DFT results

We ran rVV10 on MgCu2-type ScAl$_2$ and found that its atomic volume is 18.0 Å^3/atom.

We ran PBE+D3 on barium samarium indium telluride (Ba$_2$SmInTe$_5$) (space group Cmc2$_1$) (remark: 4f levels left out) and found that its calculated direct band gap is 0.63 eV.

We ran r²SCAN+rVV10 on delafossite CoPdO2 (space group R-3m) and found that its cohesive energy is 4.90 eV/atom.

We ran PET-MAD (a learned potential that was trained on r²SCAN), at its own relaxed structure and not DFT's on ScCu$_2$ intermetallic (space group I4/mmm) and found that its atomic volume is 14.9 Å^3/atom.

As measured, AgAlTe2 (I-42d) has a band gap of 2.27 eV. We ran GLLB-SC on silver aluminum telluride (AgAlTe$_2$) (space group I$\bar{4}$2d) (on the r2SCAN+rVV10 structure) and found that its calculated direct band gap is 2.33 eV.

When NiCO3 (space group R-3c) is calculated with r²SCAN+U (remark: in its own antiferromagnetic order), the net magnetization is 0.00 μB per atom.

We ran revPBE+D3 on RbSc(SeO$_3$)$_2$ (space group P6$_3$mc) and found that its ΔH$_f$ is -1.71 eV/atom.

We ran HSE06+D3 on Na$_3$WO$_4$Cl (space group P4/nmm) and found that its ΔH$_f$ is -2.15 eV/atom.